diamond cubic Si, B_Si–Mn_i pair, charge 0, spin 2, about Cs symmetry, nucleus: Si with 4 Si at 2.35 to 2.47 Å and 1 Mn at 2.41 Å, 2.41 Å from the atom with the most spin; r2SCAN on HSE06 geometries (remark: the isotropic part lacks core polarization); isotropic hyperfine interaction with the ²⁹Si nucleus 7.28 MHz; ²⁹Si anisotropic hyperfine parameter b (with A∥ = a + 2b) 1.80 MHz